Calculated properties

When Ta diffusion by exchange with a vacancy in orthorhombic MoN (Pnma, No. 62) (on the Mo site, paired with a V_Mo, axes b < c < a) is calculated with DFT (r2SCAN), the QB(Ta, TS) from Bader charge analysis is 2.11 e, the Ta magnetic moment at the saddle point is 0.01 μB, the V_rel (saddle point) is -0.2 Å^3, the d_min(Ta-N) at the TS is 2.08 Å and the d_min(Ta-Mo) at the TS is 2.70 Å.